Simulation summary

## rhombohedral InSbSe2 in No. 166
r²SCAN+rVV10+SOC results
remark: doubtful: it includes the strain energy of another functional's geometry
enthalpy of formation: -0.32 eV per atom

## beta-PtO2 in Pnnm
DFT-LDA results
remark: doubtful: it includes the strain energy of another functional's geometry
enthalpy of formation: -0.89 eV per atom
experiment: PtO2 (phase not stated): formation enthalpy = -133.3 kJ/mol, or -0.4605 eV/atom

## Li3PS3O in Cm
MACE-MPA-0 (machine-learned potential) results
enthalpy of formation: -1.29 eV per atom

## Cs4Na4Tl4BiSb3 in R3m
GGA-PBEsol results
enthalpy of formation: -0.29 eV per atom

## monoclinic Pt8PdCu2 in No. 12
HSE06 hybrid DFT results
remark: doubtful: it includes the strain energy of another functional's geometry
enthalpy of formation: -0.11 eV per atom

## rhombohedral Bi3S4 in No. 166, freestanding sheet, 1-layer slab
MACE-MPA-0 (machine-learned potential) results
remark: doubtful: it includes the strain energy of another functional's geometry
enthalpy of formation: -0.30 eV per atom

## cubic Sc6AlGaO in No. 216
WC results
enthalpy of formation: -0.99 eV per atom

## cubic BaPtGa in No. 198
r²SCAN+rVV10+SOC results
remark: doubtful: it includes the strain energy of another functional's geometry
enthalpy of formation: -0.87 eV per atom

## tetragonal Ba2SrPbO5 in No. 111
WC results
remark: doubtful: it includes the strain energy of another functional's geometry
enthalpy of formation: -2.17 eV per atom

## triclinic K2In2AsP in No. 2
BEEF-vdW results
remark: doubtful: it includes the strain energy of another functional's geometry
enthalpy of formation: -0.39 eV per atom

## orthorhombic ZrNb2Mo2 in No. 63
HSE06 hybrid DFT results
remark: doubtful: it includes the strain energy of another functional's geometry
enthalpy of formation: -0.01 eV per atom

## trigonal HfZrCSb in No. 164
GGA-PBEsol results
enthalpy of formation: -0.86 eV per atom

## orthorhombic MgCdHgS3 in No. 44
r²SCAN+rVV10+SOC results
remark: doubtful: it includes the strain energy of another functional's geometry
enthalpy of formation: -0.93 eV per atom

## β-Sr2SiO4 in No. 14
HSE06 hybrid DFT results
remark: doubtful: it includes the strain energy of another functional's geometry
enthalpy of formation: -3.16 eV per atom
experiment: formation enthalpy = -2329 kJ/mol, or -3.448 eV/atom (monoclinic)

## TaW4S8Se2 in Cm
optB88-vdW results
remark: doubtful: it includes the strain energy of another functional's geometry
enthalpy of formation: -0.98 eV per atom

## tetragonal Ta8BP3 in No. 89
SCAN+rVV10 results
remark: doubtful: it includes the strain energy of another functional's geometry
enthalpy of formation: -0.62 eV per atom

## rhombohedral Sn2TaSe6 in No. 148
rev-vdW-DF2 results
enthalpy of formation: -0.47 eV per atom

## MoWPt4Si6 in Pm
r2SCAN meta-GGA results
enthalpy of formation: -0.60 eV per atom

## triclinic Zn4In4GaGe3 in No. 1
SevenNet-l3i5 (machine-learned potential) results
remark: doubtful: it relaxed to a cell whose proportions differ from the given one's by over 8%
enthalpy of formation: 0.07 eV per atom

## rhombohedral InAlSe3 in No. 160
rVV10 results
enthalpy of formation: -0.63 eV per atom

## TaSe4 in P4/mcc
r2SCAN meta-GGA results
enthalpy of formation: -0.55 eV per atom

## CaZnAs in C2/m
PET-MAD-S 1.6 (machine-learned potential) results
enthalpy of formation: -0.88 eV per atom

## HfTa2AlC2 in P63/mmc
r2SCAN meta-GGA results
enthalpy of formation: -0.80 eV per atom

## monoclinic Cd3ZnSe3Te in No. 8
r²SCAN+rVV10 results
remark: doubtful: it includes the strain energy of another functional's geometry
enthalpy of formation: -0.66 eV per atom